- α-quartz SiO2(0001) with 9.7 geminal silanols per nm², band of the rock of CH3 bonded to Si (the 3rd highest in wavenumber of 3 such; one mode per cell) at the reacting site after the step O-H* + SiMe3(NMe2) → O-SiMe3* + HNMe2, 1.4 nm² cell: GGA-PBEsol (remark: such values missed their lab check in r2SCAN+rVV10; the product may have lower forms) ν̃_harm 643 1/cm
- β-Si3N4(0001) surface terminated with 6.0 NH2 and 6.0 NH per nm², band of the antisymmetric Si-N stretch of NH2 bonded to two Si (one mode per cell) at the reacting site after the step N-H* + MoF6 → N-MoF5* + HF, lateral cell size 1.5 nm²: r²SCAN+rVV10 (remark: such values missed their lab check in r2SCAN+rVV10; other bonds also changed, which the equation doesn't show; the product may have lower forms; less sure, as it couples to atoms that were held) ν̃_harm 731 1/cm, harmonic frequency with H replaced by D 676 1/cm
- adsorbate-free Ir(111), band of the symmetric Si-F stretch of F bonded to Si (one mode per cell) at the reacting site before the step F* + SiF3* → SiF4 (earlier: SiF4 dissociates at its bond to F), lateral cell size 1.0 nm²: rev-vdW-DF2 (remark: such values missed their lab check in r2SCAN+rVV10) ν̃_harm 771 1/cm
- clean Si(111)-(2×2) adatom surface, band of the symmetric As-H stretch of AsH2 bonded to Si (one mode per cell) at the reacting site after the step AsH3(g) → AsH2* + H* (at an adatom and the nearest rest atom (bare Si and bare Si)), lateral cell size 1.5 nm²: rev-vdW-DF2 (remark: the product may have lower forms) ν̃_harm 2071 1/cm
- amorphous InGaZnO4 surface model (OH coverage = 6.9 nm⁻²), band of the symmetric C-H stretch of CH3 bonded to Sn (3 modes per cell) at the reacting site before the step O-SnMe3* + H2O → O-SnMe2(OH)* + CH4 (earlier: SnMe4 binds at O-H and loses Me as CH4), lateral cell size 1.2 nm²: rev-vdW-DF2 (remark: such values missed their lab check in r2SCAN+rVV10; one small patch, and a learned potential made the glass) harmonic freq. (intensity-weighted avg.) 2946 1/cm
- hydroxylated α-Al2O3(0001), with 15.3 bridging OH per nm², band of the O-H stretch of OH bonded to two Al (one mode per cell) at the reacting site after the step O-H* + O-Hf(OH)3* → (O)2Hf(OH)2* + H2O (earlier: HfCl4 binds at O-H and loses Cl as HCl, then H2O replaces the grafted group's Cl with OH, releasing HCl (three times)), 1.4 nm² cell: rev-vdW-DF2 (remark: such values missed their lab check in r2SCAN+rVV10; the product may have lower forms) ν̃_harm 3663 1/cm
- amorphous HfO2 surface model (OH coverage = 6.7 nm⁻²), band of the bend of OH bonded to two Hf (the 2nd highest in wavenumber of 6 such; 2 modes per cell), lateral cell size 1.2 nm²: rev-vdW-DF2 (remark: such values missed their lab check in r2SCAN+rVV10; one small patch, and a learned potential made the glass) harmonic freq. (intensity-weighted avg.) 938 1/cm